Ca<sub>2</sub>Li<sub>3</sub> (P-3m1, #164)
functional: HSE
formation energy per atom: 0.08 eV atom⁻¹

In<sub>4</sub>NSb<sub>3</sub> (Pmm2, #25)
functional: vdW-DF-cx
formation energy per atom: 0.06 eV atom⁻¹

Mo<sub>2</sub>IrNiCu<sub>2</sub>Al<sub>2</sub> (P-4m2, #115)
functional: r2SCAN+rVV10
remark: doubtful: it includes the strain energy of another functional's geometry
formation energy per atom: -0.11 eV atom⁻¹

cubic spinel Zn<sub>2</sub>GeO<sub>4</sub> (Fd-3m, #227)
functional: MACE-MPA-0 (machine-learned potential)
formation energy per atom: -1.65 eV atom⁻¹

ScHfIr<sub>2</sub> (I4/mmm, #139)
functional: r²SCAN
formation energy per atom: -1.07 eV atom⁻¹

CaRuN (P4<sub>2</sub>/mmc, #131)
functional: GGA-PBEsol
formation energy per atom: -0.48 eV atom⁻¹

MgYAuGa (F-43m, #216)
functional: rSCAN
formation energy per atom: -0.69 eV atom⁻¹

AlB<sub>2</sub>As<sub>2</sub>Sb (Imm2, #44)
functional: DFT-LDA
formation energy per atom: 0.13 eV atom⁻¹

ZrInSn (Cmcm, #63)
functional: vdW-DF-C09
remark: doubtful: it includes the strain energy of another functional's geometry
formation energy per atom: -0.42 eV atom⁻¹

Sn<sub>3</sub>C (R-3m, #166)
functional: BEEF-vdW
formation energy per atom: 0.64 eV atom⁻¹

Mg3TiRh4 (P4/mmm)
functional: MACE-MPA-0 (machine-learned potential)
formation energy per atom: -0.67 eV atom⁻¹

Zr6PtSb2 (P-62m)
functional: LAK
formation energy per atom: -0.78 eV atom⁻¹